Simulation summary

HSE06 hybrid DFT gives neutral Gaᵢ in YPd₅Ga (No. 123) (28-atom cell, from the pure elements) (remark: doubtful: it includes the strain energy of another functional's geometry) a formation enthalpy of -2.05 eV.
DFT (PBEsol) predicts that the (100) surface plane of CeCu₂Si₂ (No. 139) (8.1 Å film) has a DOS near EF (about ±0.2 eV) of 2.374 states/eV per atom.
HSE06 hybrid DFT predicts that Cr_Si in orthorhombic Ba₂SiO₄ (1 in 4) has an a of 7.527 angstrom, a length of lattice vector b of 5.833 angstrom, a unit-cell edge length c of 10.37 angstrom, an average distance from the dopant site to its 4 nearest neighbors of 1.751 angstrom and a ΔV_atom/V_atom of 1.549 %.
HISS predicts that the (001) surface plane of UPb₂TeO₈ (No. 14) (4.0 Å film) has an E_vac − E_CBM of 2.64 eV.
PET-OMAD-S (machine-learned potential) gives neutral V_Mg (site 1 of 2) in Mg₄Pt₅Cu (No. 123) (40-atom cell, from the pure elements) a formation enthalpy of 2.78 eV.
TASK predicts that Sr2Pb4I5Br7 (Pm) has a hole effective mass (harmonic mean over directions) of 1.750 m_e.
r²SCAN+D3(BJ)-ATM predicts that Re_Mg in wurtzite-derived Mg₂PN₃ (1 in 16) (remark: doubtful: differences from other cells or methods may come from unequal k-meshes, smearings or other settings) has a highest spin moment of any atom of 1.487 μB.
rev-vdW-DF2 predicts that SrMgNiGa (No. 160) has a DOS near EF (about ±0.4 eV) of 0.653 states/eV per atom.
rVV10 gives P substituting for N (next to 1 Li, 1 Nb and 4 Sc) in LiSc2NbN4 (Fmm2) (1 in 16) (remark: doubtful: it includes the strain energy of another functional's geometry) a substitutional energy of 3.44 eV.
DFT (PBEsol) predicts that neutral Ti_In in Ti₃In (No. 225) (32-atom cell) (remark: doubtful) has a cell spin magnetic moment of 13.56 μB.
DFT (PBEsol) predicts that a (100)-oriented slab of W₂RuNi (about 8 Å thick ({110} on the underlying tetragonal axes)) has a DOS near EF (about ±0.2 eV) of 0.822 states/eV per atom.
DFT-LDA predicts that Ru_Zr in AlB2-type ZrB₂ (1 in 8) (remark: doubtful: it includes the strain energy of another functional's geometry) has a substitutional energy of 4.11 eV.
DFT (PBEsol) predicts that a neutral Cu interstitial in CsKMg2Sb2 (P4mm) (24-atom cell, from the pure elements) has a formation enthalpy of 2.00 eV.
PET-OMat-S (machine-learned potential) gives SrLaAuGe (F-43m) an average volume per atom of 27.7 Å³ per atom.
DFT (PBEsol) gives ZrSbSe (C2/m) a DOS near EF (about ±0.4 eV) of 0.218 states/eV per atom.
DFT (PBEsol) gives the (100) surface of Pr2Fe2O3Se2 (I4/mmm) (3.9 Å film) a net spin moment of 1.24 μ_B/atom.
HSE06 hybrid DFT gives Al_Sn in TaSn₂ (No. 151) (1 in 18) a DOS near EF (about ±0.4 eV) of 0.340 states/eV per atom.
r²SCAN+D3(BJ) gives neutral V_Se (next to 3 Sb) in a sheet of InSbSSe₂ (35-atom cell) a calculated largest Eg near the Fermi energy of 0.954 eV and a calculated energy separation between the highest filled and lowest empty states of 0.954 eV.
r2SCAN meta-GGA predicts that the (100) surface plane of VMoRu (No. 129) (6.0 Å film) has an electron work function of 3.87 eV.
r2SCAN meta-GGA predicts that As_Ni in 2H-BaNiO₃ (1 in 6) has an a of 5.665 angstrom, a unit-cell edge length c of 4.821 angstrom, an average distance from the dopant site to its 6 nearest neighbors of 1.842 angstrom and a ΔV_atom/V_atom of 1.435 %.
r2SCAN meta-GGA predicts that neutral Pd_Ge in PtPd₄InGe (No. 123) (28-atom cell) has a mean radial displacement of the defect's first coordination shell (positive outward) of 0.084 angstrom and a largest host-atom relaxation distance of 0.086 angstrom.
DFT (PBEsol) gives Rb_Cs in CsCaHF₂ (No. 123) (1 in 8) a substitutional energy of 0.11 eV.
vdW-DF-cx gives the (001) surface of TiAu2Zn2 (Cmcm) (8.6 Å film) (remark: doubtful: it includes the strain energy of another functional's geometry) a specific surface energy of 1.96 J m-2.
r2SCAN meta-GGA predicts that neutral V_O (site 2 of 3) in Sr₃OsO₆ (No. 2) (30-atom cell) has a DOS near EF (about ±0.4 eV) of 0.241 states/eV per atom, a spin polarization near the Fermi level of 99.75 %, a cell spin magnetic moment of 8 μB and a highest spin moment of any atom of 1.466 μB.